C20H10N4O2 (P-1) / rVV10 / calculated E_g^dir 1.162 eV
monoclinic O₂BrF (Cc, No. 9), at p = 1 GPa / vdW-DF-cx / calculated E_g^dir 1.794 eV
tetragonal AlHf₂NbO₈ (I4̄m2, No. 119) / LMBJ / calculated E_g^dir 3.576 eV
orthorhombic SrGe₂Te₃ (Immm, No. 71) / PBEsol / calculated E_g^dir 0.932 eV